Simulation summary

When Al_{Ta} in B-tantalum pentoxide is calculated with DD-RSH-CAM, the (0/1-) CTL above the VBM is 1.68 eV, the (0/1-) CTL below the CBM is 3.98 eV, the (1-/2-) CTL above the VBM is 2.21 eV and the (1-/2-) CTL below the CBM is 3.44 eV. When interstitial H in monoclinic HfO2 (space group P21/c) is calculated with HSE06 (remark: a lower state may be missing; the host's gap may be too narrow), the (1+/1-) CTL above the VBM is 4.05 eV and the (1+/1-) CTL below the CBM is 1.63 eV. We ran r2SCAN+rVV10 on Se vacancy (V_Se) in an unsupported InSe monolayer (remark: such values missed their lab check) and found that its (0/1-) CTL above the VBM is 1.99 eV, its (0/1-) CTL below the CBM is 0.08 eV, its ε(0/-1) vs. vacuum is -4.28 eV, its (1-/2-) CTL above the VBM is 2.72 eV, its (1-/2-) CTL below the CBM is -0.65 eV and its ε(-1/-2) vs. vacuum is -3.55 eV. When B_{N} in wurtzite aluminum nitride (space group P6₃mc) is calculated with HSE06 (remark: the host's gap may be too narrow), the (1-/2-) CTL above the VBM is 3.60 eV and the (1-/2-) CTL below the CBM is 2.00 eV. When interstitial Cu in zinc-blende AlP (space group F-43m) is calculated with DD-RSH-CAM + a hydrogenic model with r2SCAN's band mass (remark: a lower state may be missing; not converged with the cell's size; less sure for a partly filled d or f shell; this method missed its lab check), the (1+/0) CTL above the VBM is 2.44 eV and the (1+/0) CTL below the CBM is 0.05 eV. When an added Al atom in a-AlN (cell average, taking the minimum-energy configuration from each cell) is calculated with r2SCAN (remark: not checked against measurements; a learned potential made the glass; charge or spin leaves the guest in some cells; an electronic state is unsure), the (1+/0) CTL above the VBM is 2.28 eV. We ran r2SCAN+rVV10 with HSE06 band edges on Sb on Mo's site in 3R-MoS2 (space group R3m) (remark: this method missed its lab check) and found that its (0/1-) CTL above the VBM is 0.31 eV and its (0/1-) CTL below the CBM is 1.12 eV. When N on O's site in amorphous In-Zn oxide (In:Zn = 1:3) (at an O site originally bonded to Zn at 1.93 Å, Zn at 2.02 Å, Zn at 2.03 Å, In at 2.11 Å) is calculated with HSE06 (remark: a learned potential made the glass; not checked against measurements, and a related check on crystals missed; one site in one model), the (1+/1-) CTL above the VBM is 1.40 eV. When Re_{W} in 2H-tungsten diselenide is calculated with G0W0 from r2SCAN + r2SCAN+rVV10 relaxation energies (remark: spin-orbit coupling matters here, and is left out; less sure for a partly filled d or f shell; not converged with the cell's size; not checked against measurements), the (1+/0) CTL above the VBM is 1.04 eV. When the C_{Si}–Cᵢ complex in diamond cubic silicon (space group Fd-3m) (lowest-energy configuration for each charge state) is calculated with HSE06 (remark: the spin is unsure), the (0/1-) CTL above the VBM is 1.09 eV, the pressure coefficient of the (0/-1) transition level relative to the valence band maximum is -13 meV/GPa and the pressure coefficient of the depth of the (0/-1) charge transition level below the conduction band edge is -5 meV/GPa. We ran r2SCAN+rVV10 on r2SCAN geometries on an added La atom in a-SiO₂ (cell average, taking the minimum-energy configuration from each cell) (remark: not checked against measurements; a learned potential made the glass) and found that its (3+/1+) CTL above the VBM is 2.49 eV and its (1+/0) CTL above the VBM is 4.76 eV. When F on C's site next to P on C's site in 4H-SiC (space group P63mc) (in its lowest form at each charge) is calculated with r2SCAN (remark: not checked against measurements), the (1+/0) CTL above the VBM is 2.21 eV, the pressure coefficient of the (+1/0) transition level relative to the valence band maximum is 2 meV/GPa and the pressure coefficient of the depth of the (+1/0) charge transition level below the conduction band edge is 1 meV/GPa.